DFT results

We ran VASP (PBE) on Pd on Pd(100) at −2% strain, at 530 K and 0.5 ML/s and found that its terrace barrier is 0.698 eV, its log10 of the islands per cm² is 12.04, its seed left bare at 1 ML is 16.0 % and its atoms swapped into the seed is 0.0 %.
When Pd on Rh(100) (substrate temperature 440 K, deposition rate 0.2 ML/s) is calculated with VASP (PBE), the terrace barrier is 0.694 eV, the log10 of the islands per cm² is 12.35, the seed left bare at 1 ML is 13.0 % and the atoms swapped into the seed is 0.0 %.
We ran DFT-PBE on Ag on Pd(100) (substrate temperature 400 K, deposition rate 100 ML/s) and found that its terrace barrier is 0.474 eV and its descent barrier is 0.468 eV.
We ran VASP (PBE) on the Au overlayer formed on −2%-strained Pd(100) at T = 340 K and F = 0.2 ML s⁻¹ and found that its terrace barrier is 0.552 eV, its descent barrier is 0.488 eV, its log10 of the islands per cm² is 12.52, its seed left bare at 1 ML is 3.71 % and its atoms swapped into the seed is 0.0 %.
When Cu on Pd(100) (substrate temperature 350 K, deposition rate 0.001 ML/s) is calculated with VASP (PBE), the terrace barrier is 0.666 eV, the descent barrier is 0.515 eV, the log10 of the islands per cm² is 12.29, the seed left bare at 1 ML is 0.906 % and the atoms swapped into the seed is 0.4 %.
When Rh/Rh(100) at 670 K and 1.2 ML/s is calculated with DFT-PBE, the terrace barrier is 0.912 eV and the descent barrier is 1.21 eV.